Calculated properties

With r²SCAN+rVV10, we obtain for Rb₂SiOS₂ (C2/m, monoclinic) a distance between the nearest silicon and oxygen atoms of 1.71 angstrom, a distance between the nearest silicon and sulfur atoms of 2.07 angstrom and a distance between the nearest rubidium and sulfur atoms of 3.27 angstrom.
Calculations on AgPdCa₆ (I4/mmm, tetragonal) with r2SCAN yield a distance between the nearest calcium and silver atoms of 3.13 angstrom, a distance between the nearest calcium and palladium atoms of 3.13 angstrom and a shortest Ca–Ca bond length of 3.49 angstrom.